{"compound": "Mg3BeSTe3", "space_group": "R3m", "method": "DFT-HSE06", "c13 [GPa]": 27.62, "c33 [GPa]": 80.33, "c44 [GPa]": 17.52, "Voigt-Reuss-Hill Poisson ratio ν_VRH": 0.317, "longitudinal sound velocity vl (polycrystalline) [km s⁻¹]": 4.415, "polycrystalline shear wave velocity [km s⁻¹]": 2.287}
{"compound": "Al2AsSb", "space_group": "P3m1", "method": "DFT (LDA)", "c13 [GPa]": 30.45, "c33 [GPa]": 135.1, "c44 [GPa]": 28.50, "Voigt-Reuss-Hill Poisson ratio ν_VRH": 0.264, "Vickers hardness (empirical model) [GPa]": 5.352, "longitudinal sound velocity vl (polycrystalline) [km s⁻¹]": 5.182}